DFT results

With SOGGA, we obtain for the Zn_Cu defect (site 1 of 2) in BiCu3Se4 in Pmn21, No. 31 (on 1 of 12 sublattice sites) a near-Fermi-level density of states (DOS, window half-width ≈ 0.4 eV) of 0.602 states/eV per atom.
With r2SCAN meta-GGA, we obtain for a neutral O vacancy (site 2 of 4) in MgFeCr4O8 in Imm2 (28-atom cell) a near-Fermi-level density of states (DOS, window half-width ≈ 0.4 eV) of 0.144 states/eV per atom, a spin polarisation of the electronic states near the Fermi level of -80.05 %, a net μ_spin per cell of 8 μ_B and a max. atomic spin moment ms of 3.558 μ_B.
Calculations on ZrTi6Sn4 in R-3m with r2SCAN meta-GGA yield a near-Fermi-level density of states (DOS, window half-width ≈ 0.4 eV) of 0.975 states/eV per atom.
Calculations on Bi3Y4PS4 in I-42m, No. 121 with r2SCAN+D3(BJ)-ATM (remark: doubtful) yield a near-Fermi-level density of states (DOS, window half-width ≈ 0.4 eV) of 0.057 states/eV per atom.